First-principles data

Within rev-vdW-DF2, solid Li(C12H25Si2)(tmeda) (C12H25Si2 has SMILES C[Si](C)(C)C1=C[C-]([Si](C)(C)C)CCC1) (molecular crystal, space group Pna21, 4 formula units per primitive cell, an ordered model of a disordered crystal) is found to have a density of 1.013 g/cm³, a shortest lattice constant of 8.523 Å, a middle lattice constant of 14.477 Å and a longest lattice constant of 18.534 Å. Pca2₁ ZrO2 with 12.5% Ga on cation sites, compensated by vacancies on 3.12% of O sites ((111) epitaxial film, 0% biaxial strain, alloy modeled by one Zr28Ga4O62 SQS) was studied in r2SCAN+rVV10 (remark: the polar phase is strongly distorted), where its density equals 5.889 g/cm³ and its effective polar phonon frequency equals 253 cm-1. Randomly distributed substitutional Ar on W sites in cubic tungsten (W) (Im-3m, #229) (3.0 defects per 100 lattice sites) was studied in PBEsol, where its density equals 19.1 g/cm³ and its volume change from the perfect crystal with as many sites (uncertain by 0.5 points or more) equals 0.4 %. solid Co(C12H12) (C12H12 has SMILES c1c[cH-]c(CCc2ccc[cH-]2)c1) (molecular crystal, space group P-3c1, 18 formula units per primitive cell) was studied in rev-vdW-DF2, where its density equals 1.654 g/cm³, its lattice constant a equals 24.607 Å and its lattice constant c equals 7.414 Å.